We ran CCSD(T)//PBE0-D3(BJ) on the gas-phase reaction PdCp(allyl) + NH3 → Pd(allyl)(NH2) + CpH (remark: not checked against measurements; the saddle lies below the separated products; the barrier from the reactants' complex may be much higher) and found that its one-step activation enthalpy at 298 K relative to the separated reactants is 90.0 kJ mol⁻¹. When the gas-phase reaction TiCp(OMe)3 + H2 → TiH(OMe)3 + CpH is calculated with ωB97M(2)//PBE0-D3(BJ) (remark: not checked against measurements), the one-step activation enthalpy at 298 K relative to the separated reactants is 207.9 kJ mol⁻¹. We ran PW6B95-D3(BJ)//ωB97X-D3(BJ) on the gas-phase protolysis Rh(acac)(cod) + HCOOH → Rh(HCOO)(cod) + Hacac (Hacac: acetylacetone (enol), acac: acetylacetonate, cod: 1,5-cyclooctadiene) (remark: the same calculation in ωB97M-V missed its lab check on activation energies; the saddle lies below the separated products) and found that its activation enthalpy at 298 K relative to the separated reactants on the singlet surface is -10.1 kJ mol⁻¹. We ran ωB97M(2)//PBE0-D3(BJ) on the gas-phase reaction Sb(SiMe3)3 + NH3 → Sb(SiMe3)2(NH2) + SiHMe3 (remark: not checked against measurements; the barrier from the reactants' complex may be much higher) and found that its one-step activation enthalpy at 298 K relative to the separated reactants is 246.8 kJ mol⁻¹.